Computed values

Within r²SCAN, a (110) film of TaNbVW (about 11 Å thick, with Hf for the outermost Nb) is found to have a work function of 4.63 eV.

The (110) surface of MnFePtNi3 [P4mm] (7.4 Å film) was studied in HSE06, where its work function equals 4.36 eV.

Within r²SCAN, the (10-10) surface of CaSb [P63/mmc] (8.2 Å film) is found to have a work function of 2.98 eV.

The (110) surface plane of TaCu2Al [P4/mmm, tetragonal] (8.1 Å thick film) was studied in HSE06, where its work function equals 4.35 eV.

Within SG4, the (001) surface of Sr5Zn2 [C2/c] (8.1 Å film) is found to have a work function of 2.59 eV.

In the lab, In (tetragonal, In type, I4/mmm) shows a work function of 4.08 eV. Within r²SCAN+rVV10, the (001) surface plane of In [P4132, cubic] (8.1 Å thick film) is found to have a work function of 4.04 eV.

The (001) surface of Pt2Ni [I4/mmm] (16.5 Å film) was studied in r²SCAN, where its work function equals 5.50 eV.

Within GGA-PBEsol, a (100) film of WIr3 (about 9 Å thick ({0001} on the underlying hexagonal axes), with Co for the outermost Ir) is found to have a work function of 4.91 eV.